K5NaI6 in C2/m was studied in r²SCAN+rVV10 shifted to the HSE06 gap, where its onset of direct absorption at 1 per μm equals 4.94 eV, its calculated onset above band gap equals 0.02 eV, its onset of direct absorption at 10 per μm equals 5.75 eV, its direct absorption at 589 nm equals 0.00 per μm and its efficiency of an ideal solar cell 0.5 μm thick by direct absorption equals 0.0 %.
Ag2NiCrF7 weberite was studied in r²SCAN+U shifted to the HSE06 gap, where its onset of direct absorption at 1 per μm equals 4.38 eV, its calculated onset above band gap equals 0.85 eV, its onset of direct absorption at 10 per μm equals 6.07 eV, its direct absorption at 589 nm equals 0.00 per μm and its efficiency of an ideal solar cell 0.5 μm thick by direct absorption equals 0.0 %.
Within r²SCAN+rVV10 shifted to the HSE06 gap, triclinic C18H20N8O2Pd in P-1, No. 2 is found to have an onset of direct absorption at 1 per μm of 4.58 eV, a calculated onset above band gap of 0.74 eV, an onset of direct absorption at 10 per μm of 4.70 eV, a direct absorption at 589 nm of 0.00 per μm and an efficiency of an ideal solar cell 0.5 μm thick by direct absorption of 0.0 %.
PbCrO4 in P21/c was studied in r²SCAN shifted to the HSE06 gap, where its onset of direct absorption at 1 per μm equals 2.94 eV, its calculated onset above band gap equals 0.09 eV, its onset of direct absorption at 10 per μm equals 3.43 eV, its direct absorption at 589 nm equals 0.00 per μm and its efficiency of an ideal solar cell 0.5 μm thick by direct absorption equals 5.1 %.
triclinic PbCoHBP2O9 in P-1, No. 2 was studied in r²SCAN+U shifted to the HSE06 gap, where its onset of direct absorption at 1 per μm equals 5.67 eV, its calculated onset above band gap equals 0.71 eV, its onset of direct absorption at 10 per μm equals 6.61 eV, its direct absorption at 589 nm equals 0.00 per μm and its efficiency of an ideal solar cell 0.5 μm thick by direct absorption equals 0.0 %.
C2H7N3O3 in Pna21 was studied in r²SCAN+rVV10 shifted to the HSE06 gap, where its onset of direct absorption at 1 per μm equals 4.36 eV, its calculated onset above band gap equals 0.41 eV, its onset of direct absorption at 10 per μm equals 4.37 eV, its direct absorption at 589 nm equals 0.00 per μm and its efficiency of an ideal solar cell 0.5 μm thick by direct absorption equals 0.0 %.
Within r²SCAN+rVV10 shifted to the HSE06 gap, monoclinic K5AgBr6 in C2/m, No. 12 is found to have an onset of direct absorption at 1 per μm of 5.22 eV, a calculated onset above band gap of 0.82 eV, an onset of direct absorption at 10 per μm of 5.88 eV, a direct absorption at 589 nm of 0.00 per μm and an efficiency of an ideal solar cell 0.5 μm thick by direct absorption of 0.0 %.
Cs3Sr2Br7 in I4/mmm was studied in r²SCAN+rVV10 shifted to the HSE06 gap, where its onset of direct absorption at 1 per μm equals 5.60 eV, its calculated onset above band gap equals 0.17 eV, its onset of direct absorption at 10 per μm equals 6.55 eV, its direct absorption at 589 nm equals 0.00 per μm and its efficiency of an ideal solar cell 0.5 μm thick by direct absorption equals 0.0 %.